Crystal, Space group, Case, Functional, Remark, Result
aluminum arsenide (AlAs), "F-43m, no. 216", "(111) cleavage, fracture surfaces ending in Al and As layers respectively, originally 2.46 Å apart", r2SCAN meta-GGA, on a k-mesh that may miss the band edges, calculated E_g with the two halves rigidly pulled apart by 0.15 Å 1.86 eV; calculated E_g with the two halves rigidly pulled apart by 0.3 Å 1.74 eV; calculated E_g with the two halves rigidly pulled apart by 0.45 Å 1.58 eV; calculated E_g with the two halves rigidly pulled apart by 0.6 Å 1.40 eV; calculated E_g with the two halves rigidly pulled apart by 0.65 Å 1.33 eV; calculated E_g with the two halves rigidly pulled apart by 0.8 Å 1.13 eV
sodium chloride (NaCl), "Fm-3m, no. 225", "tensile loading in the [110] direction, uniaxial stress state", HSE06 on r2SCAN geometries, past the first instability in r2SCAN; on a coarse k-mesh that may miss the band edges, E_g at σ_max(r2SCAN) 5.21 eV
germanium telluride (GeTe), "R3m, no. 160", "polar rhombohedral structure, in biaxial tension in (11-20), equal strains in the plane, free along its normal", HSE06 on r2SCAN geometries, past the first instability in r2SCAN; on a coarse k-mesh that may miss the band edges, E_g at σ_max(r2SCAN) 0.50 eV
LiNbO3, R3c, "cleavage on the (10-10) plane, LiNbO3-type structure, a corrugated cut whose sides interlock by 0.24 Å, with O outermost on one side and Li and O on the other", r2SCAN meta-GGA, on a k-mesh that may miss the band edges, calculated E_g with the two halves rigidly pulled apart by 1.05 Å 1.16 eV; calculated E_g with the two halves rigidly pulled apart by 1.4 Å 0.56 eV; calculated E_g with the two halves rigidly pulled apart by 1.9 Å 0.17 eV; calculated E_g with the two halves rigidly pulled apart by 2.6 Å 0.10 eV; calculated E_g with the two halves rigidly pulled apart by 3.6 Å 0.06 eV
gallium nitride (GaN), "P6_3mc, no. 186", "ordered alloy with indium at a site fraction x = 1/4 on the gallium sublattice, wurtzite phase, neutral P3m1 Ga3InN4 cell with complete (0001) layers of In, sheared on the (10-10) plane in the [-12-10] direction, remaining stresses relaxed to zero", HSE06 on r2SCAN geometries, on a coarse k-mesh that may miss the band edges, E_LUMO − E_HOMO at the r²SCAN σ_max (0 in case of carrier doping by the impurity) 1.55 eV
indium phosphide (InP), "P6_3mc, no. 186", "wurtzite phase, under uniaxial tensile stress in the [10-10] direction", HSE06 on r2SCAN geometries, on a coarse k-mesh that may miss the band edges, E_g at σ_max(r2SCAN) 0.08 eV
hafnium disulfide (HfS2), "P-3m1, no. 164", "1T, uniaxial stress, tensile along [10-10], other stress components fully relaxed", r2SCAN+rVV10, past the first instability in r2SCAN+rVV10; on a coarse k-mesh that may miss the band edges, band gap at r2SCAN+rVV10's highest stress 0.90 eV
tin dioxide (SnO2), "P4_2/mnm, no. 136", "(100) cleavage, rutile-type, interlayer spacing 0.53 Å at the cleavage plane, O as the top layer of each surface", r2SCAN meta-GGA, on a k-mesh that may miss the band edges, calculated E_g with the two halves rigidly pulled apart by 0.15 Å 1.66 eV; calculated E_g with the two halves rigidly pulled apart by 0.3 Å 1.59 eV; calculated E_g with the two halves rigidly pulled apart by 0.45 Å 1.56 eV; calculated E_g with the two halves rigidly pulled apart by 0.49 Å 1.56 eV; calculated E_g with the two halves rigidly pulled apart by 0.6 Å 1.56 eV; calculated E_g with the two halves rigidly pulled apart by 0.8 Å 1.57 eV